Simulation summary

Calculations on interstitial H in non-crystalline In-Ge oxide of metal ratio In:Ge = 5:1 (charge +1, as a hydroxyl whose O is bonded to In at 2.17 Å, In at 2.23 Å, In at 2.24 Å, with the next O 1.86 Å from H) with r2SCAN meta-GGA (remark: a learned potential made the glass; this method's wavenumbers just missed their lab check) yield a harmonic O-H stretch wavenumber of 3454 cm-1, a O-H bond length of 0.981 Å and a Bader charge of H of 0.61 e.

With r2SCAN meta-GGA, we obtain for interstitial H in amorphous In-Sn oxide (In:Sn = 9:1) (charge +1, as a hydroxyl whose O is bonded to In at 2.11 Å, Sn at 2.34 Å, In at 2.35 Å, with the next O 1.4 Å from H) (remark: a learned potential made the glass; this method's wavenumbers just missed their lab check) a harmonic O-H stretch wavenumber of 2121 cm-1, a O-H bond length of 1.048 Å and a Bader charge of H of 0.62 e.

Calculations on interstitial H in non-crystalline In-Ta oxide of metal ratio In:Ta = 5:1 (charge +1, as a hydroxyl whose O is bonded to Ta at 2.08 Å, In at 2.20 Å, with the next O 2.0 Å from H) with r2SCAN meta-GGA (remark: a learned potential made the glass; this method's wavenumbers just missed their lab check) yield a harmonic O-H stretch wavenumber of 3561 cm-1, a O-H bond length of 0.975 Å and a Bader charge of H of 0.61 e.